Crystal, Symmetry, Case, Method, Remark, Result
alpha-quartz silicon dioxide, "P3221, #154", "P-for-Si substitution next to a P-for-Si substitution, total magnetic moment 0 μB for q = +2 and 1 μB for q = +1", DFT (r2SCAN), one charge is never the lowest (negative U); the pair isn't bound at some charges; from an extrapolated curve; such values missed their lab check, Franck–Condon relaxation energy in charge state +1 after a vertical transition from charge state +2 3.85 eV
polar orthorhombic hafnium dioxide, "Pca21, #29", "Sr-for-Hf substitution, overall spin moment 2 μB when the defect charge is +2, 1 μB when it is +1, metastable arrangement when it is +1", DD-r2SCAN, "the same atoms are lower as another defect; from an extrapolated curve; such barriers missed their lab check, and real ones can be far lower", "classical activation energy for hole capture at charge +1, from the CC diagram 0.01 eV; hole capture barrier from Marcus theory (initial charge state +1) 0.02 eV"